## Ni5Cu7 (Cmmm)
HSE12s results
magnetic moment: 0.4 μB per atom

## TaCr4Al3 (P4/mmm)
GGA-PBEsol results
magnetic moment: 1.1 μB per atom

## Cr2FePt9 (P4/mmm)
GGA-PBEsol results
magnetic moment: 0.8 μB per atom

## BaVNiAs2 (I-4m2), spins up-up-down
r²SCAN results
magnetic moment: 0.1 μB per atom

## CoZn (Pmmn)
vdW-DF-cx results
magnetic moment: 0.6 μB per atom

## Cr3Al4 (I4/mmm), -2.4% biaxial strain in the (001) plane
LDA results
magnetic moment: 0.3 μB per atom

## stannite-type copper cobalt tin selenide
LDA results
magnetic moment: 0.3 μB per atom

## CrCo2Ge (P4/mmm), +1.6% biaxial strain in the (110) plane
LDA results
magnetic moment: 1.0 μB per atom